Simulation summary

crystal	space group	system	theory	remark	formation energy E_f [eV]
Ga4In4As3Sb5	Pmm2, no. 25	As_i^{0} defect, supercell size: 32 atoms, reference: pure elements	MS0	doubtful: it includes the strain energy of another functional's geometry	2.11
Zr2PbO2	I4/mmm	neutral Pb vacancy, 25-atom cell, from the pure elements	r²SCAN+rVV10	-	1.83
W3VS7Te	P3m1	neutral S vacancy (site 4 of 7), 36-atom cell, from the pure elements	r²SCAN+D3(BJ)	-	3.70
GeSb2Te4 (GST-124)	-	Ge_Te^{0} defect (next to 3 Sb) in a sheet, supercell size: 28 atoms, reference: pure elements	DFT-PBEsol	-	1.20
ScPtAl	Pnma	neutral Sc-on-Pt antisite, 24-atom cell, from the pure elements	MS-B86bl	doubtful: it includes the strain energy of another functional's geometry	4.62
AlGa4Sb5	Cm, no. 8	Va_Sb^{0} defect (site 1 of 5), supercell size: 30 atoms, reference: pure elements	DFT (r2SCAN)	doubtful: it includes the strain energy of another functional's geometry	3.17
Al2Ga2AsSb3	Pmm2, no. 25	Va_Al^{0} defect, supercell size: 32 atoms, reference: pure elements	r²SCAN+SOC	doubtful: it includes the strain energy of another functional's geometry	3.05
Hf2NiCu3Ga2	P3m1	neutral Ga vacancy (next to 6 Cu), 32-atom cell, from the pure elements	DFT (r2SCAN)	-	2.55
Ge4Si11C	Cm, no. 8	H_i^{0} defect, supercell size: 32 atoms, reference: pure elements	DFT (r2SCAN)	-	-0.36
Al3B2As5	I-4m2, no. 119	Va_B^{0} defect, supercell size: 50 atoms, reference: pure elements	r²SCAN+D3(BJ)	doubtful: it includes the strain energy of another functional's geometry	1.64
RuRhPt6	P4/mmm	neutral Rh vacancy, 32-atom cell, from the pure elements	hybrid DFT (HSE06)	doubtful: it includes the strain energy of another functional's geometry	0.69
Ti6Ru7Al16	Fm-3m	neutral Ti vacancy, 29-atom cell, from the pure elements	DFT (r2SCAN)	-	1.67
VSr3Si2O8	P-3m1, no. 164	neutral antisite vanadium on the Si sublattice, supercell size: 42 atoms, reference: pure elements	r²SCAN+D3(BJ)-ATM	doubtful: the run may have ended in a false, metastable or unconverged electronic or spin state	2.19
Zr4C3O	Cmmm, no. 65	H_i^{0} defect, supercell size: 32 atoms, reference: pure elements	MACE-MPA-0 (machine-learned potential)	-	0.90
Ga2Ba5Sb	Fmmm, no. 69	Va_Sb^{0} defect, supercell size: 32 atoms, reference: pure elements	DFT (r2SCAN)	-	3.68
Al2GaN3	P4/nmm, no. 129	Va_Ga^{0} defect, supercell size: 48 atoms, reference: pure elements	DFT (r2SCAN)	-	5.05
AlSi2O6	C222, no. 21	Va_Al^{0} defect, supercell size: 36 atoms, reference: pure elements	PET-OMat-S (machine-learned potential)	-	13.27
AgScNa2F6	R3, no. 146	Va_Na^{0} defect (site 2 of 2), supercell size: 30 atoms, reference: pure elements	DFT-PBEsol	-	4.40
CdZn3S3Se	Amm2	neutral Li interstitial, 32-atom cell, from the pure elements	DFT (r2SCAN)	-	0.57
La8As3Se5	R-3m	neutral La vacancy (next to 2 As and 4 Se), 32-atom cell, from the pure elements	r²SCAN+SOC	doubtful: it includes the strain energy of another functional's geometry	2.83
Al3CrLa3Ge2	P31m, no. 157	Va_Ge^{0} defect, supercell size: 27 atoms, reference: pure elements	DFT-PBEsol	-	2.38
CaLa2Bi9	P4/mmm	neutral La vacancy, 24-atom cell, from the pure elements	DFT-PBEsol	doubtful	2.95
AlYN2	P-4m2, no. 115	Va_Y^{0} defect, supercell size: 32 atoms, reference: pure elements	DFT (LDA)	doubtful: it includes the strain energy of another functional's geometry	7.92
AlInP2	Aem2, no. 39	Al_i^{0} defect, supercell size: 32 atoms, reference: pure elements	hybrid DFT (HSE06)	doubtful: it includes the strain energy of another functional's geometry	3.99
WZrBaN4	P21/m, no. 11	Va_N^{0} defect (site 2 of 3), supercell size: 28 atoms, reference: pure elements	DFT (r2SCAN)	-	3.50
TaRu3B	Pm-3m	neutral Ru interstitial, 40-atom cell, from the pure elements	hybrid DFT (HSE06)	doubtful: it includes the strain energy of another functional's geometry	3.75
Al3Ag4	R3, no. 146	Va_Ag^{0} defect (site 1 of 2), supercell of 28 atoms, under silver-rich conditions	r²SCAN+SOC	doubtful: it includes the strain energy of another functional's geometry	0.56
CoTeS2	R-3m, no. 166	Va_Co^{0} defect, supercell size: 28 atoms, reference: pure elements	r²SCAN+rVV10	-	1.93
Zr2S3Te	C2/m	neutral S vacancy (site 1 of 3), 36-atom cell, from the pure elements	DFT (LDA)	doubtful: it includes the strain energy of another functional's geometry	3.34
CuLaCaSSe2	Cmcm, no. 63	Va_La^{0} defect, supercell size: 36 atoms, reference: pure elements	r²SCAN+rVV10+SOC	doubtful: it includes the strain energy of another functional's geometry	7.97
VMo3Se8	Pmm2, no. 25	Va_Se^{0} defect (site 2 of 4), supercell size: 24 atoms, reference: pure elements	hybrid DFT (HSE06)	doubtful: it includes the strain energy of another functional's geometry	2.34
SnFe2Sr3O9	P-3, no. 147	Va_Sr^{0} defect (site 1 of 2), supercell size: 45 atoms, reference: pure elements	hybrid DFT (HSE06)	doubtful: it includes the strain energy of another functional's geometry	9.92